{"compound": "Ag₂MgSiTe₄", "space_group": "I-42m", "system": "-1.5% uniaxial deformation along [110]", "method": "DFT-r2SCAN", "volume [A^3/atom]": 31.1}
{"compound": "AlRuCrHf", "space_group": "F-43m", "system": "biaxial ε∥ = +1.6%, (111) plane", "method": "SevenNet-0 (machine-learned potential)", "volume [A^3/atom]": 15.3}
{"compound": "trizinc divanadate (Zn₃V₂O₈)", "space_group": "R-3m", "system": "biaxial ε∥ = +1%, (0001) plane", "method": "DFT-PBEsol", "volume [A^3/atom]": 11.1}
{"compound": "HgMg₅SSe₅", "space_group": "R3", "method": "DFT-PBEsol", "volume [A^3/atom]": 25.9}